Experimentally, Ar (fcc, Fm-3m) at ambient pressure has a band gap of 14.19 eV. According to sX-LDA, fcc Ar (space group Fm-3m) (at 3 GPa) has a computed E<sub>g</sub> (direct) of 10.08 eV.

At the DFT (LDA) level, MgGa<sub>2</sub>SiAs<sub>4</sub> (space group Fmm2, #42) shows a computed band gap of 0.61 eV.

According to DFT (LDA), the magnesium hafnium bismuth oxide Mg2HfBiO6 (space group R3, no. 146) (under biaxial strain of +2.4% in the (0001) plane) has a density of states within about 0.2 eV of the Fermi energy of 0.483 states/eV per atom.

At the DFT-PBEsol level, Mg2Ni3Si (space group R-3m) shows a heat of formation of -0.49 eV atom⁻¹.

According to DFT-HSE06, ScGe<sub>2</sub>SbTe<sub>5</sub> (space group P3m1, #156) has a computed band gap of 0.65 eV.

According to r²SCAN+D3(BJ), RbF<sub>5</sub> (space group I4<sub>1</sub>/amd, #141) has an effective mass of electrons of 0.49 m_e.

According to DFT (LDA), C<sub>4</sub>H<sub>12</sub>Br<sub>4</sub>FeP (space group F-43m, #216) (+2% biaxial strain in the (001) plane) has a total magnetic moment per atom of 0.23 μB per atom.

At the DFT (LDA) level, Ga<sub>7</sub>AlTeSe<sub>7</sub> (space group P3m1, #156) (+1% uniaxial strain along [1-100], other dimensions held) shows a computed band gap of 0.48 eV.